Computed values

Au substituting for Co in CoOsF6 in R-3 (1 in 4) was studied in r2SCAN+rVV10 (remark: doubtful: the run may have ended in a false, metastable or unconverged electronic or spin state), where its substitution energy equals 3.38 eV.